r²SCAN+rVV10 run on adsorbate-free Rh (111) facet, Cl atom (bonded to 3 Rh of the surface) of reacted BCl3 (split into BCl2 (on Rh) and Cl (on Rh)), adsorbate coverage of 1.01 per nm² (remark: other products may be lower) finished: shortest adsorbate–surface Cl–Rh distance = 2.41 Å, longest Cl–Rh(surf) bond length = 2.43 Å, perpendicular height above the outermost heavy atom of the adsorbate-free substrate = 1.9 Å